Simulation summary

Compound	Space group	System	Method	Remark	Electron effective mass [m_e]
C<sub>9</sub>H<sub>5</sub>N	P-1, triclinic	(010) biaxial strain, ε<sub>∥</sub> = +3%, ε<sub>⊥</sub> = 0	rVV10	-	2.26
Ag<sub>2</sub>MnCl<sub>4</sub>	I-4, tetragonal	-	HSE	-	0.41
RbBrI<sub>6</sub>	R-3m, rhombohedral	with the lattice vectors of KBrI<sub>6</sub>	HSE	-	0.24
Ga<sub>3</sub>Al<sub>3</sub>Sb<sub>2</sub>PAs<sub>3</sub>	Cm, monoclinic	uniaxial strain ε = -1.5% along [100]	GGA-PBEsol	-	0.23
CaY<sub>2</sub>ZrO<sub>6</sub>	R3, rhombohedral	shear strain of +2.25% between the [0001] and [11-20] directions	GGA-PBEsol	-	0.66
Ga6AsP5	R3	-	GGA-PBEsol	-	0.17
AgSc<sub>2</sub>AsSe<sub>2</sub>	I-4m2, tetragonal	-	HSE	-	1.03
KBa2O6Br	R-3	on the lattice of KBa2O6I	GGA-PBEsol	-	0.68
BST50	P4/mmm, tetragonal	-	PBEsol+U	-	0.60
Pb<sub>2</sub>HfZrO<sub>6</sub>	P4/mmm, tetragonal	with the lattice vectors of Pb<sub>2</sub>HfTiO<sub>6</sub>	GGA-PBEsol	-	0.25
YAP (yttrium orthoaluminate)	-	biaxially strained by +0.5% in the (001) plane	GGA-PBEsol	-	1.52
Hf<sub>4</sub>Rh<sub>4</sub>Sb<sub>3</sub>As	P-43m, cubic	-	LAK	doubtful	0.36
β-gallium(II) sulfide	P6<sub>3</sub>/mmc, hexagonal	uniaxial ε_[11-20] = +1.5%, ε<sub>⊥</sub> = 0	MS1	-	0.49
In2Al3As3Sb2	Imm2	-	r²SCAN+D3(BJ)	-	0.09
LiAs<sub>3</sub>O<sub>8</sub>	C2/m, monoclinic	(001) biaxial strain, ε<sub>∥</sub> = +3%, ε<sub>⊥</sub> = 0	GGA-PBEsol	-	0.51
C16H10ZnN4O2	P-1	at 2 GPa	PBEsol+D3(BJ)	doubtful	6.10
LiAgC2	P-6m2	+3% biaxial strain in the (0001) plane	GGA-PBEsol	-	0.32
C<sub>12</sub>H<sub>4</sub>F<sub>4</sub>Cl<sub>2</sub>Se<sub>2</sub>	P-1, triclinic	uniaxial strain ε = -1.5% along [010]	r²SCAN+D3(BJ)+SOC	doubtful	2.84
Li<sub>7</sub>TaO<sub>6</sub>	R3, rhombohedral	-	HSE	doubtful	2.41
C7H5As	Pc	-	HISS+SOC	-	1.72
AlB<sub>4</sub>N<sub>5</sub>	I-4m2, tetragonal	(100) biaxial strain, ε<sub>∥</sub> = -1.5%, ε<sub>⊥</sub> = 0	GFN1-xTB (tight binding)	doubtful	2.15
ScZn<sub>3</sub>AlO<sub>6</sub>	R3m, rhombohedral	at p = 3 GPa	LDA	-	0.34
Mg<sub>2</sub>CdHgTe<sub>4</sub>	I-4, tetragonal	biaxially strained by -1.5% in the (001) plane	TASK	-	0.25
C<sub>18</sub>H<sub>14</sub>O<sub>2</sub>Se<sub>2</sub>	P-1, triclinic	biaxially strained by -0.75% in the (010) plane	r²SCAN+rVV10+SOC	doubtful	1.10
NbI5	P-1	at 2 GPa	HSE06+D3(BJ)	-	1.28
Mg<sub>2</sub>SnSiN<sub>4</sub>	I-42m, tetragonal	at p = 4.5 GPa	optB88-vdW	-	0.26
Tl<sub>2</sub>ZnSnSe<sub>4</sub>	I-42m, tetragonal	-	AM05	-	0.39
CH<sub>4</sub>N<sub>2</sub>O	P-42<sub>1</sub>m, tetragonal	at p = 3 GPa	HSE06+D3(BJ)	-	0.77
C2H8N2	P21/c	-	HSE06+D3	-	0.65
InAl<sub>5</sub>P<sub>5</sub>Sb	Cm, monoclinic	-	AM05	doubtful	0.33
C<sub>10</sub>H<sub>12</sub>P<sub>2</sub>O<sub>4</sub>	P-1, triclinic	-	TASK	-	2.00
BeZn3Se4	P-43m	-3% uniaxial strain along [001]	LDA	-	0.12